Relaxed structures from a DFT study of these cases:
- Hf(NO3)4 adsorbed on wurtzite CoO(0001) with 5.7 bridging OH per nm² (a model of cobalt's native oxide)
- the reaction Hf(NO3)4 → Hf(NO3)3* + NO3* on wurtzite CoO(0001) with 5.7 bridging OH per nm² (a model of cobalt's native oxide)
- the reaction O-H* + Hf(NO3)4 → O-Hf(NO3)3* + HNO3 on wurtzite CoO(0001) with 5.7 bridging OH per nm² (a model of cobalt's native oxide)

They can include metastable forms and reference structures, such as a clean host or a free molecule. Learned potentials proposed many of the starting structures, and made any amorphous part.

A slab (Co48H16HfN4O68), relaxed in r2SCAN+rVV10 with the first 40 atoms held:
137
Lattice="12.7368 0 0 -6.3684 11.0304 0 0 0 30" pbc="T T F"
H 1.754 0.906 6.001
H 8.122 0.905 6.001
H 0.161 3.662 6
H 6.529 3.664 6.001
H -1.429 6.42 6.001
H 4.937 6.42 6.001
H -3.023 9.176 6.001
H 3.343 9.178 6.001
O 1.616 0.842 6.953
O 7.983 0.842 6.953
O 4.662 0.851 7.036
O 11.029 0.853 7.035
O 0.023 3.598 6.952
O 3.07 3.609 7.035
O 6.391 3.6 6.953
O 9.437 3.61 7.036
O -1.568 6.356 6.953
O 1.477 6.366 7.036
O 4.799 6.357 6.953
O 7.845 6.368 7.035
O -3.161 9.113 6.953
O -0.115 9.124 7.035
O 3.206 9.114 6.953
O 6.253 9.126 7.036
Co -0.131 1.685 7.573
Co 6.238 1.686 7.574
Co -1.722 4.443 7.574
Co 4.645 4.444 7.574
Co -3.314 7.199 7.574
Co 3.053 7.201 7.574
Co -4.906 9.958 7.574
Co 1.46 9.959 7.574
Co 3.228 1.888 7.74
Co 9.595 1.89 7.74
Co 1.635 4.645 7.739
Co 8.002 4.647 7.74
Co 0.044 7.403 7.741
Co 6.411 7.405 7.74
Co -1.55 10.16 7.74
Co 4.818 10.162 7.739
O -0.054 1.84 9.52
O 6.332 1.784 9.509
O -1.644 4.588 9.518
O 4.731 4.554 9.508
O -3.238 7.354 9.514
O 3.139 7.366 9.539
O 1.58 10.035 9.532
O -4.818 10.13 9.509
O 3.216 1.845 9.702
O 9.549 1.9 9.697
O 1.637 4.602 9.699
O 7.962 4.646 9.697
O 0.038 7.329 9.69
O 6.365 7.387 9.692
O -1.558 10.118 9.69
O 4.758 10.149 9.725
Co 7.937 0.866 10.093
Co 6.336 3.64 10.1
Co -0.025 3.695 10.136
Co -1.629 6.441 10.129
Co 4.728 6.402 10.112
Co -3.216 9.206 10.124
Co 1.557 0.942 10.154
Co 3.156 9.161 10.282
Co 6.378 9.237 10.34
Co 4.789 0.917 10.408
Co 11.129 0.98 10.373
Co 3.204 3.677 10.427
Co 9.542 3.741 10.392
Co 1.616 6.431 10.428
Co 7.954 6.487 10.379
Co 0.005 9.165 10.378
O 8.035 0.728 12.006
O 6.404 3.464 12.002
O 4.769 6.217 12.012
O -1.65 6.394 12.042
O -3.244 9.143 12.036
O 1.511 0.873 12.073
O -0.049 3.659 12.054
O -0.043 9.116 12.332
O 3.255 9.127 12.279
O 6.38 9.225 12.331
O 4.793 0.878 12.377
O 11.062 1.048 12.379
O 3.211 3.637 12.395
O 9.476 3.798 12.402
O 1.645 6.416 12.387
O 7.908 6.516 12.377
Co 6.49 1.701 12.735
Co 0.043 1.906 12.793
Co 9.369 1.904 12.845
Co 4.907 4.459 12.821
Co -1.55 4.637 12.773
Co -3.139 7.383 12.767
Co 1.603 9.992 12.776
Co -4.707 10.139 12.791
Co 7.75 4.629 12.885
Co 3.338 7.234 12.91
Co 6.189 7.337 12.85
Co 4.764 10.183 12.857
Co -1.718 10.016 13.043
Co 3.068 1.758 13.059
Co 1.496 4.528 13.082
Co -0.106 7.247 13.07
O 1.414 2.655 14.116
O -0.201 5.397 14.104
O -1.797 8.143 14.087
O -3.346 10.913 14.109
O 7.869 1.972 14.234
O 6.296 4.716 14.234
O 4.822 7.38 14.273
H 7.839 0.527 14.691
O 1.496 10.532 14.722
H 6.142 5.467 14.82
O 5.319 10.732 14.758
H 7.717 2.665 14.887
H 4.757 8.096 14.916
O 1.955 7.851 14.966
H -1.904 8.105 15.042
H 1.304 2.604 15.07
H -0.299 5.356 15.059
H -3.425 10.851 15.065
O 2.395 5.809 15.64
N 2.257 6.973 15.879
N 4.856 10.487 15.899
O 3.959 9.532 15.967
Hf 1.854 9.593 16.412
O -0.11 8.565 16.563
O 11.594 0.019 16.895
O -1.974 9.645 16.932
N -0.778 9.624 16.887
O 2.392 7.492 17.037
O 8.828 0.576 17.096
O -0.028 10.629 17.118
N 9.007 0.209 18.322
O 2.4 9.977 18.498
O 9.351 0.941 19.189

A slab (Co48H16HfN4O68, net moment 2 μB), relaxed in r2SCAN+rVV10 with the first 40 atoms held:
137
Lattice="12.7368 0 0 -6.3684 11.0304 0 0 0 30" pbc="T T F"
H 1.754 0.906 6.001
H 8.122 0.905 6.001
H 0.161 3.662 6
H 6.529 3.664 6.001
H -1.429 6.42 6.001
H 4.937 6.42 6.001
H -3.023 9.176 6.001
H 3.343 9.178 6.001
O 1.616 0.842 6.953
O 7.983 0.842 6.953
O 4.662 0.851 7.036
O 11.029 0.853 7.035
O 0.023 3.598 6.952
O 3.07 3.609 7.035
O 6.391 3.6 6.953
O 9.437 3.61 7.036
O -1.568 6.356 6.953
O 1.477 6.366 7.036
O 4.799 6.357 6.953
O 7.845 6.368 7.035
O -3.161 9.113 6.953
O -0.115 9.124 7.035
O 3.206 9.114 6.953
O 6.253 9.126 7.036
Co -0.131 1.685 7.573
Co 6.238 1.686 7.574
Co -1.722 4.443 7.574
Co 4.645 4.444 7.574
Co -3.314 7.199 7.574
Co 3.053 7.201 7.574
Co -4.906 9.958 7.574
Co 1.46 9.959 7.574
Co 3.228 1.888 7.74
Co 9.595 1.89 7.74
Co 1.635 4.645 7.739
Co 8.002 4.647 7.74
Co 0.044 7.403 7.741
Co 6.411 7.405 7.74
Co -1.55 10.16 7.74
Co 4.818 10.162 7.739
O 6.311 1.831 9.513
O -0.082 1.854 9.524
O -1.623 4.566 9.509
O 4.724 4.622 9.503
O -3.212 7.337 9.531
O 3.141 7.364 9.516
O -4.806 10.11 9.496
O 1.57 10.109 9.516
O 9.571 1.835 9.682
O 3.212 1.873 9.679
O 1.535 4.598 9.71
O 8.014 4.611 9.681
O 6.414 7.347 9.69
O 0.003 7.357 9.697
O -1.595 10.116 9.704
O 4.851 10.141 9.689
Co 1.545 0.935 10.089
Co 7.921 0.93 10.118
Co 6.351 3.707 10.064
Co 4.745 6.46 10.123
Co -1.628 6.392 10.197
Co -3.239 9.178 10.188
Co 3.194 9.215 10.154
Co -0.099 3.667 10.256
Co 4.764 0.929 10.39
Co 11.142 0.904 10.422
Co 3.17 3.718 10.358
Co 9.587 3.672 10.414
Co 7.994 6.43 10.429
Co 1.595 6.454 10.398
Co 0.011 9.206 10.367
Co 6.42 9.182 10.382
O 1.536 0.841 11.961
O 7.831 0.906 12.014
O 6.323 3.667 11.954
O 4.763 6.435 12.023
O -1.617 6.21 12.093
O -3.375 9.186 12.105
O 3.249 9.227 12.054
O -0.2 3.626 12.15
O 11.086 1.043 12.286
O 3.219 3.716 12.301
O 9.608 3.702 12.319
O 6.546 9.107 12.298
O -0.009 9.187 12.325
O 4.762 0.902 12.366
O 8.034 6.386 12.386
O 1.683 6.479 12.359
Co 6.338 1.934 12.679
Co 4.852 4.653 12.711
Co 1.639 10.128 12.677
Co -3.092 7.346 12.758
Co 3.304 7.465 12.751
Co -0.017 1.847 12.919
Co 2.988 1.763 12.915
Co 1.493 4.547 13.001
Co -0.114 7.272 12.983
Co 6.337 7.284 13.045
Co -1.73 10.027 13.034
Co -4.794 10.146 12.95
Co 9.35 1.779 13.101
Co 7.95 4.482 13.114
Co -1.578 4.55 13.169
Co 4.719 10.149 13.365
O 0.182 0.049 13.914
O 1.524 2.69 13.982
O 7.565 2.692 14.037
O 6.204 5.407 14.03
O -0.074 5.452 14.03
O -1.747 8.168 14.045
O 2.88 10.909 14.012
O 4.709 8.171 14.089
O -3.397 10.881 14.059
O 9.982 4.73 14.723
O 10.213 2.394 14.827
N -1.919 3.673 14.762
H 1.305 2.383 14.882
H 7.515 2.609 14.995
H -0.146 5.262 14.979
H 6.113 5.353 14.986
H -1.861 8.042 14.992
H 4.643 8.179 15.05
H -3.652 10.995 14.983
H 2.737 10.953 14.966
N -6.224 10.926 15.388
O 5.134 10.837 15.606
O -1.063 3.668 15.829
O 0.469 1.15 15.917
Hf 11.299 1.696 16.557
O 9.284 0.721 16.737
O 7.493 1.922 17.104
N 8.69 1.79 17.158
O 9.485 2.688 17.571
O -0.334 2.666 18.208
O 11.523 0.732 18.533
N -0.505 1.69 19.035
O -0.061 1.672 20.138

A slab (Co48H16HfN4O68), relaxed in r2SCAN+rVV10 with the first 40 atoms held:
137
Lattice="12.7368 0 0 -6.3684 11.0304 0 0 0 30" pbc="T T F"
H 1.754 0.906 6.001
H 8.122 0.905 6.001
H 0.161 3.662 6
H 6.529 3.664 6.001
H -1.429 6.42 6.001
H 4.937 6.42 6.001
H -3.023 9.176 6.001
H 3.343 9.178 6.001
O 1.616 0.842 6.953
O 7.983 0.842 6.953
O 4.662 0.851 7.036
O 11.029 0.853 7.035
O 0.023 3.598 6.952
O 3.07 3.609 7.035
O 6.391 3.6 6.953
O 9.437 3.61 7.036
O -1.568 6.356 6.953
O 1.477 6.366 7.036
O 4.799 6.357 6.953
O 7.845 6.368 7.035
O -3.161 9.113 6.953
O -0.115 9.124 7.035
O 3.206 9.114 6.953
O 6.253 9.126 7.036
Co -0.131 1.685 7.573
Co 6.238 1.686 7.574
Co -1.722 4.443 7.574
Co 4.645 4.444 7.574
Co -3.314 7.199 7.574
Co 3.053 7.201 7.574
Co -4.906 9.958 7.574
Co 1.46 9.959 7.574
Co 3.228 1.888 7.74
Co 9.595 1.89 7.74
Co 1.635 4.645 7.739
Co 8.002 4.647 7.74
Co 0.044 7.403 7.741
Co 6.411 7.405 7.74
Co -1.55 10.16 7.74
Co 4.818 10.162 7.739
O -0.063 1.84 9.524
O 6.344 1.842 9.504
O -1.643 4.611 9.518
O 4.755 4.615 9.505
O -3.258 7.355 9.509
O 3.133 7.356 9.518
O -4.828 10.1 9.528
O 1.509 10.092 9.532
O 3.198 1.836 9.685
O 9.579 1.859 9.704
O 1.618 4.594 9.7
O 8.006 4.611 9.685
O 0.042 7.371 9.716
O 6.361 7.405 9.685
O -1.573 10.112 9.713
O 4.788 10.141 9.706
Co 1.54 0.919 10.135
Co 7.934 0.917 10.144
Co -0.053 3.684 10.136
Co 6.354 3.691 10.12
Co -1.647 6.463 10.109
Co 3.137 9.208 10.144
Co 4.739 6.455 10.159
Co -3.236 9.182 10.162
Co 4.805 0.948 10.346
Co 3.234 3.682 10.333
Co 11.146 0.94 10.434
Co 9.57 3.697 10.414
Co 1.626 6.435 10.38
Co 7.926 6.456 10.357
Co -0.003 9.2 10.439
Co 6.361 9.223 10.432
O 6.355 3.627 12.028
O -1.682 6.494 12.032
O 1.536 0.896 12.061
O 7.914 0.852 12.061
O -0.071 3.695 12.079
O 4.729 6.392 12.071
O -3.192 9.085 12.107
O 3.09 9.141 12.061
O 4.817 0.987 12.313
O 3.288 3.638 12.3
O 7.842 6.414 12.293
O 11.15 0.935 12.416
O 9.576 3.696 12.383
O 1.641 6.348 12.394
O 6.363 9.215 12.399
O -0.073 9.151 12.492
Co -4.718 10.13 12.724
Co 0.041 1.884 12.774
Co 6.451 1.884 12.785
Co 1.587 4.437 12.835
Co 4.877 4.617 12.776
Co -1.567 4.686 12.775
Co -3.276 7.293 12.79
Co 3.236 7.376 12.789
Co 1.609 10.121 12.817
Co -0.061 7.218 12.861
Co -1.731 10.153 12.859
Co 3.092 1.786 13.011
Co 7.831 4.557 13.043
Co 9.416 1.792 13.06
Co 6.217 7.305 13.137
Co 4.631 10.052 13.079
O -3.292 10.953 14.027
O 7.797 2.687 14.105
O 1.443 2.757 14.068
O 6.175 5.405 14.101
O 4.534 8.188 14.108
O 2.971 10.933 14.109
O -0.604 5.792 14.214
H -2.013 6.394 14.657
O -2.927 6.808 14.702
H 1.376 2.704 15.025
H -0.098 5.51 14.982
H -3.204 10.887 14.983
H 7.735 2.701 15.066
H 6.237 5.316 15.057
H 4.458 8.164 15.065
H 2.869 10.888 15.064
O 7.514 8.198 15.262
O 6.528 10.153 15.457
N -5.342 9.386 15.776
O 0.191 8.832 15.884
O -1.972 9.165 15.913
N -0.918 8.465 16.16
O 7.866 5.746 16.314
Hf -3.444 7.553 16.516
O -4.432 9.652 16.62
O -1.184 7.34 16.697
N 8.677 4.96 16.9
O 8.503 3.777 17.011
O -3.008 5.558 17.349
O 7.852 7.53 18.239
O -2.899 8.295 18.533
N -4.058 8.087 19.06
O -4.333 8.37 20.181

A slab (Co48H16HfN4O68), relaxed in r2SCAN+rVV10 with the first 40 atoms held:
137
Lattice="12.7368 0 0 -6.3684 11.0304 0 0 0 30" pbc="T T F"
H 1.754 0.906 6.001
H 8.122 0.905 6.001
H 0.161 3.662 6
H 6.529 3.664 6.001
H -1.429 6.42 6.001
H 4.937 6.42 6.001
H -3.023 9.176 6.001
H 3.343 9.178 6.001
O 1.616 0.842 6.953
O 7.983 0.842 6.953
O 4.662 0.851 7.036
O 11.029 0.853 7.035
O 0.023 3.598 6.952
O 3.07 3.609 7.035
O 6.391 3.6 6.953
O 9.437 3.61 7.036
O -1.568 6.356 6.953
O 1.477 6.366 7.036
O 4.799 6.357 6.953
O 7.845 6.368 7.035
O -3.161 9.113 6.953
O -0.115 9.124 7.035
O 3.206 9.114 6.953
O 6.253 9.126 7.036
Co -0.131 1.685 7.573
Co 6.238 1.686 7.574
Co -1.722 4.443 7.574
Co 4.645 4.444 7.574
Co -3.314 7.199 7.574
Co 3.053 7.201 7.574
Co -4.906 9.958 7.574
Co 1.46 9.959 7.574
Co 3.228 1.888 7.74
Co 9.595 1.89 7.74
Co 1.635 4.645 7.739
Co 8.002 4.647 7.74
Co 0.044 7.403 7.741
Co 6.411 7.405 7.74
Co -1.55 10.16 7.74
Co 4.818 10.162 7.739
O -0.07 1.831 9.509
O 6.32 1.836 9.518
O -1.642 4.577 9.528
O 4.695 4.571 9.533
O -3.246 7.346 9.526
O 3.16 7.35 9.504
O -4.824 10.117 9.518
O 1.572 10.122 9.505
O 3.226 1.851 9.715
O 9.548 1.883 9.685
O 1.612 4.59 9.712
O 7.973 4.621 9.706
O 0.015 7.345 9.685
O 6.394 7.368 9.704
O -1.565 10.103 9.701
O 4.823 10.12 9.685
Co 1.541 0.936 10.109
Co 6.323 3.687 10.144
Co -1.641 6.425 10.136
Co 4.749 6.424 10.146
Co -3.234 9.189 10.137
Co 3.172 9.198 10.12
Co 7.926 0.93 10.155
Co -0.049 3.657 10.161
Co 1.622 6.456 10.347
Co 0.051 9.191 10.334
Co 4.811 0.915 10.378
Co 11.112 0.933 10.359
Co 3.182 3.68 10.439
Co 9.546 3.7 10.432
Co 7.961 6.45 10.436
Co 6.387 9.205 10.415
O 1.508 0.971 12.032
O 3.173 9.14 12.029
O 7.916 0.871 12.068
O -0.004 3.568 12.104
O 6.28 3.621 12.061
O -1.645 6.405 12.061
O 4.733 6.362 12.063
O -3.251 9.204 12.079
O 11.033 0.894 12.296
O 1.637 6.5 12.313
O 0.106 9.148 12.301
O 4.831 0.829 12.39
O 9.551 3.693 12.399
O 7.97 6.445 12.417
O 6.398 9.205 12.385
O 3.116 3.631 12.493
Co -1.53 4.609 12.726
Co -0.085 1.776 12.788
Co 6.425 1.855 12.788
Co 4.798 4.601 12.817
Co -3.138 7.394 12.776
Co 3.271 7.397 12.787
Co -1.595 9.948 12.835
Co 1.694 10.129 12.777
Co -4.746 10.196 12.778
Co 3.128 1.696 12.858
Co 1.458 4.634 12.859
Co -0.087 7.296 13.011
Co 4.65 10.066 13.042
Co 9.405 1.785 13.133
Co 7.819 4.532 13.08
Co 6.236 7.301 13.061
O -0.1 5.431 14.029
O 7.723 2.668 14.109
O 6.159 5.413 14.11
O 4.617 8.2 14.105
O -1.737 8.265 14.069
O 2.992 10.918 14.1
O 2.591 0.269 14.214
H 1.194 0.903 14.656
O 0.286 1.331 14.701
H -0.002 5.369 14.984
H -1.805 8.21 15.025
H -3.279 11.019 14.987
H 7.644 2.643 15.066
H 6.055 5.371 15.065
H 4.555 8.22 15.066
H 3.052 10.834 15.056
O 10.718 2.692 15.262
O 9.717 4.638 15.459
N -2.152 3.874 15.784
O 3.382 3.365 15.914
O 1.217 3.682 15.952
N 2.276 2.986 16.186
O 11.083 0.229 16.293
Hf -0.243 2.051 16.522
O -1.254 4.139 16.639
O 2.019 1.849 16.704
N 5.529 10.478 16.88
O 5.366 9.293 16.982
O 0.204 0.052 17.338
O 11.043 1.994 18.235
O 0.285 2.77 18.55
N -0.876 2.545 19.068
O -1.159 2.811 20.192

A slab (Co48H16HfN4O68, net moment 2 μB), relaxed in r2SCAN+rVV10 with the first 40 atoms held:
137
Lattice="12.7368 0 0 -6.3684 11.0304 0 0 0 30" pbc="T T F"
H 1.754 0.906 6.001
H 8.122 0.905 6.001
H 0.161 3.662 6
H 6.529 3.664 6.001
H -1.429 6.42 6.001
H 4.937 6.42 6.001
H -3.023 9.176 6.001
H 3.343 9.178 6.001
O 1.616 0.842 6.953
O 7.983 0.842 6.953
O 4.662 0.851 7.036
O 11.029 0.853 7.035
O 0.023 3.598 6.952
O 3.07 3.609 7.035
O 6.391 3.6 6.953
O 9.437 3.61 7.036
O -1.568 6.356 6.953
O 1.477 6.366 7.036
O 4.799 6.357 6.953
O 7.845 6.368 7.035
O -3.161 9.113 6.953
O -0.115 9.124 7.035
O 3.206 9.114 6.953
O 6.253 9.126 7.036
Co -0.131 1.685 7.573
Co 6.238 1.686 7.574
Co -1.722 4.443 7.574
Co 4.645 4.444 7.574
Co -3.314 7.199 7.574
Co 3.053 7.201 7.574
Co -4.906 9.958 7.574
Co 1.46 9.959 7.574
Co 3.228 1.888 7.74
Co 9.595 1.89 7.74
Co 1.635 4.645 7.739
Co 8.002 4.647 7.74
Co 0.044 7.403 7.741
Co 6.411 7.405 7.74
Co -1.55 10.16 7.74
Co 4.818 10.162 7.739
O -0.048 1.83 9.51
O 6.376 1.873 9.484
O -1.638 4.587 9.522
O 4.712 4.558 9.512
O 3.119 7.35 9.535
O -3.257 7.369 9.529
O -4.848 10.118 9.516
O 1.596 10.062 9.527
O 3.231 1.863 9.679
O 9.573 1.906 9.668
O 1.594 4.59 9.717
O 7.946 4.651 9.698
O 0.03 7.34 9.695
O 6.393 7.395 9.695
O -1.579 10.058 9.688
O 4.766 10.09 9.69
Co 1.565 0.926 10.084
Co 7.968 0.904 10.072
Co 6.323 3.699 10.111
Co -1.647 6.445 10.128
Co 4.743 6.434 10.066
Co -0.059 3.663 10.186
Co -3.263 9.21 10.215
Co 4.839 0.899 10.253
Co 11.109 0.909 10.328
Co 3.172 9.156 10.303
Co 3.174 3.689 10.429
Co 9.534 3.726 10.41
Co 1.598 6.43 10.438
Co 7.959 6.479 10.447
Co 0.035 9.179 10.388
Co 6.354 9.236 10.443
O 7.985 0.871 11.953
O 1.643 1.051 11.957
O 6.283 3.568 11.975
O 4.768 6.267 11.953
O -1.673 6.413 12.036
O -0.088 3.532 12.116
O -3.368 9.228 12.134
O 4.969 0.83 12.184
O 11.076 0.93 12.246
O 3.287 9.136 12.246
O 3.178 3.636 12.429
O 9.507 3.739 12.35
O 1.643 6.402 12.413
O 7.929 6.444 12.437
O 0.082 9.162 12.356
O 6.362 9.238 12.398
Co 3.283 1.695 12.739
Co 0.001 1.753 12.714
Co 6.503 1.829 12.709
Co 1.701 10.161 12.695
Co -1.583 4.635 12.779
Co 4.831 4.572 12.803
Co 3.324 7.298 12.84
Co -3.161 7.433 12.775
Co 6.209 7.341 12.882
Co -0.11 7.284 13.046
Co -1.667 10.036 12.973
Co -4.801 10.3 13.021
Co 9.489 1.834 13.134
Co 1.415 4.504 13.102
Co 7.775 4.52 13.079
Co 4.799 10.184 13.337
O 3.256 0.108 14.013
O 7.764 2.597 14.033
O 9.209 0.035 14.07
O 0.288 0.442 14.104
O -0.255 5.458 14.062
O -1.759 8.202 14.057
O 6.131 4.895 14.198
O 4.731 7.407 14.203
O 1.251 2.984 14.51
O 11.067 2.544 14.561
H 2.188 2.856 14.713
H 5.934 5.626 14.797
H 9.011 0.065 15.01
H 3.253 0.232 14.97
H 7.587 2.748 14.965
H -0.235 5.371 15.02
H 4.596 7.959 14.995
H -1.886 8.222 15.009
N 4.753 10.158 15.48
N 10.811 3.139 15.676
Hf 0.377 1.398 15.829
O 9.874 3.884 15.812
O 11.29 0.217 16.149
O 4.225 9.252 16.099
O 2.563 1.476 16.32
O -5.277 10.342 16.32
O -1.097 2.892 16.608
N 2.563 2.519 17.126
O 1.426 3.035 17.258
O 3.572 2.904 17.64
N -5.413 10.472 17.599
O 0.53 0.605 17.932
O -5.169 9.602 18.378

A slab (Co48H16HfN4O68), relaxed in r2SCAN+rVV10 with the first 40 atoms held:
137
Lattice="12.7368 0 0 -6.3684 11.0304 0 0 0 30" pbc="T T F"
H 1.754 0.906 6.001
H 8.122 0.905 6.001
H 0.161 3.662 6
H 6.529 3.664 6.001
H -1.429 6.42 6.001
H 4.937 6.42 6.001
H -3.023 9.176 6.001
H 3.343 9.178 6.001
O 1.616 0.842 6.953
O 7.983 0.842 6.953
O 4.662 0.851 7.036
O 11.029 0.853 7.035
O 0.023 3.598 6.952
O 3.07 3.609 7.035
O 6.391 3.6 6.953
O 9.437 3.61 7.036
O -1.568 6.356 6.953
O 1.477 6.366 7.036
O 4.799 6.357 6.953
O 7.845 6.368 7.035
O -3.161 9.113 6.953
O -0.115 9.124 7.035
O 3.206 9.114 6.953
O 6.253 9.126 7.036
Co -0.131 1.685 7.573
Co 6.238 1.686 7.574
Co -1.722 4.443 7.574
Co 4.645 4.444 7.574
Co -3.314 7.199 7.574
Co 3.053 7.201 7.574
Co -4.906 9.958 7.574
Co 1.46 9.959 7.574
Co 3.228 1.888 7.74
Co 9.595 1.89 7.74
Co 1.635 4.645 7.739
Co 8.002 4.647 7.74
Co 0.044 7.403 7.741
Co 6.411 7.405 7.74
Co -1.55 10.16 7.74
Co 4.818 10.162 7.739
O 6.359 1.773 9.522
O -0.046 1.861 9.512
O 4.741 4.548 9.508
O -1.652 4.595 9.524
O -3.233 7.347 9.517
O 3.141 7.323 9.51
O -4.826 10.125 9.513
O 1.545 10.11 9.536
O 3.2 1.855 9.686
O 9.531 1.878 9.728
O 1.627 4.61 9.701
O 7.971 4.657 9.7
O 0.044 7.358 9.7
O 6.374 7.408 9.696
O -1.552 10.079 9.685
O 4.778 10.157 9.698
Co 1.552 0.94 10.146
Co 6.349 3.633 10.085
Co -0.032 3.707 10.149
Co 4.746 6.404 10.099
Co -1.616 6.451 10.14
Co -3.224 9.202 10.124
Co 3.141 9.169 10.123
Co 4.775 0.898 10.333
Co 7.928 0.877 10.264
Co 11.152 0.975 10.352
Co 3.198 3.683 10.411
Co 9.542 3.734 10.394
Co 1.615 6.442 10.429
Co 7.954 6.5 10.389
Co 0.023 9.185 10.437
Co 6.37 9.25 10.376
O 6.453 3.48 11.995
O 4.82 6.224 11.999
O 3.195 9.003 12.027
O -3.252 9.149 12.038
O 1.528 0.878 12.062
O -0.063 3.653 12.07
O -1.639 6.412 12.059
O 8.002 0.818 12.245
O 4.709 0.836 12.274
O 11.15 0.994 12.356
O 3.214 3.647 12.379
O 9.479 3.783 12.416
O 1.63 6.411 12.398
O 7.887 6.549 12.397
O 0.059 9.174 12.393
O 6.348 9.277 12.373
Co 6.354 1.698 12.73
Co 4.916 4.461 12.736
Co 0.072 1.898 12.8
Co -1.543 4.659 12.803
Co 7.776 4.656 12.841
Co 3.33 7.232 12.817
Co -3.144 7.393 12.769
Co 4.643 10.115 12.835
Co -4.71 10.154 12.799
Co 9.498 1.884 12.85
Co 6.166 7.389 12.881
Co 3.073 1.753 13.047
Co -1.698 10.015 13.016
Co 1.775 9.987 12.966
Co 1.494 4.534 13.061
Co -0.097 7.29 13.095
O 1.441 2.665 14.11
O -0.171 5.42 14.12
O -1.81 8.164 14.099
O -3.337 10.924 14.107
O 6.291 4.709 14.235
O 4.718 7.478 14.23
O 3.354 10.138 14.307
O 6.185 2.181 14.671
H 6.178 3.19 14.676
H 4.561 8.246 14.793
O 0.625 10.603 14.843
O 8.884 1.897 14.878
H 6.134 5.41 14.878
H -1.943 8.121 15.05
H 3.407 10.806 14.998
H 1.383 2.625 15.069
H -0.288 5.386 15.073
H -3.367 10.933 15.068
O 0.804 8.467 15.356
O 9.936 3.731 15.462
N 9.044 2.944 15.624
N 0.6 9.598 15.704
Hf 6.917 1.242 16.285
O 8.158 3.064 16.537
O 4.795 0.737 16.654
O 0.356 9.973 16.875
N 4.461 1.934 17.017
O 8.864 0.489 17.097
O 3.325 2.279 17.15
O 5.471 2.695 17.196
N 8.518 0.646 18.337
O 7.34 1.148 18.465
O 9.225 0.366 19.25

A slab (Co48H16O56), relaxed in r2SCAN+rVV10 with the first 40 atoms held:
120
Lattice="12.7368 0 0 -6.3684 11.0304 0 0 0 30" pbc="T T F"
H 1.754 0.906 6.001
H 8.122 0.905 6.001
H 0.161 3.662 6
H 6.529 3.664 6.001
H -1.429 6.42 6.001
H 4.937 6.42 6.001
H -3.023 9.176 6.001
H 3.343 9.178 6.001
O 1.616 0.842 6.953
O 7.983 0.842 6.953
O 4.662 0.851 7.036
O 11.029 0.853 7.035
O 0.023 3.598 6.952
O 3.07 3.609 7.035
O 6.391 3.6 6.953
O 9.437 3.61 7.036
O -1.568 6.356 6.953
O 1.477 6.366 7.036
O 4.799 6.357 6.953
O 7.845 6.368 7.035
O -3.161 9.113 6.953
O -0.115 9.124 7.035
O 3.206 9.114 6.953
O 6.253 9.126 7.036
Co -0.131 1.685 7.573
Co 6.238 1.686 7.574
Co -1.722 4.443 7.574
Co 4.645 4.444 7.574
Co -3.314 7.199 7.574
Co 3.053 7.201 7.574
Co -4.906 9.958 7.574
Co 1.46 9.959 7.574
Co 3.228 1.888 7.74
Co 9.595 1.89 7.74
Co 1.635 4.645 7.739
Co 8.002 4.647 7.74
Co 0.044 7.403 7.741
Co 6.411 7.405 7.74
Co -1.55 10.16 7.74
Co 4.818 10.162 7.739
O 6.332 1.797 9.512
O -0.012 1.855 9.51
O -1.662 4.578 9.528
O 4.747 4.553 9.51
O -3.244 7.327 9.517
O 3.147 7.331 9.514
O -4.832 10.142 9.522
O 1.544 10.124 9.544
O 3.2 1.864 9.677
O 9.516 1.868 9.732
O 1.626 4.611 9.695
O 7.961 4.647 9.706
O 0.042 7.347 9.701
O 6.376 7.412 9.701
O -1.563 10.028 9.67
O 4.77 10.146 9.694
Co 6.335 3.635 10.143
Co -0.025 3.704 10.142
Co -1.622 6.441 10.13
Co 4.749 6.399 10.112
Co -3.245 9.182 10.122
Co 3.133 9.171 10.136
Co 1.581 0.949 10.209
Co 4.758 0.867 10.283
Co 7.875 0.903 10.256
Co 11.17 0.972 10.302
Co 3.204 3.683 10.425
Co 9.526 3.733 10.39
Co 1.622 6.435 10.42
Co 7.944 6.488 10.402
Co 0.025 9.176 10.422
Co 6.369 9.256 10.38
O 6.464 3.462 12.041
O 4.821 6.242 12.017
O -1.642 6.413 12.047
O -3.31 9.107 12.036
O 1.616 0.958 12.127
O -0.077 3.668 12.059
O 3.188 9.044 12.055
O 4.708 0.678 12.176
O 7.871 0.899 12.267
O 11.169 1.043 12.311
O 3.194 3.687 12.358
O 9.467 3.801 12.447
O 1.648 6.424 12.392
O 7.878 6.541 12.408
O 0.09 9.16 12.398
O 6.318 9.339 12.384
Co 9.463 1.907 12.581
Co 0.109 1.929 12.809
Co 4.905 4.467 12.808
Co -1.547 4.665 12.789
Co 3.341 7.261 12.813
Co -3.153 7.37 12.782
Co -4.712 10.199 12.788
Co 4.612 10.187 12.839
Co 6.187 1.722 12.854
Co 7.737 4.653 12.923
Co 6.169 7.425 12.855
Co 1.726 10.067 12.875
Co 1.522 4.531 13.035
Co -0.072 7.277 13.037
Co -1.716 9.954 12.98
Co 3.219 1.747 13.236
O 1.433 2.716 14.14
O -0.169 5.42 14.101
O -1.754 8.119 14.083
O -3.308 10.812 14.133
O 4.73 7.552 14.236
O 3.187 10.395 14.227
O 4.928 2.192 14.28
O 6.263 4.808 14.262
H 5.154 2.983 14.785
H 6.12 5.607 14.782
H 4.606 8.32 14.805
H 9.526 0.061 14.889
H -1.873 8.206 15.031
H 1.282 2.759 15.087
H -0.281 5.443 15.054
H -3.378 10.797 15.09
